| Crystal | Symmetry | Case | Method | Volume [Å³ per atom] |
|---|---|---|---|---|
| WMo2 | P-3m1 | - | PET-OMAD-S (machine-learned potential) | 15.5 |
| Zn2GeSiN4 | P21 | -1.5% biaxial strain in the (001) plane | MACE-MPA-0 (machine-learned potential) | 11.0 |
| stannite ZnCu$_2$GeS$_4$ | - | - | PET-OMat-S (machine-learned potential) | 19.0 |
| orthorhombic Cu$_3$Pt | Pmmm, No. 47 | - | PET-OMat-S (machine-learned potential) | 12.9 |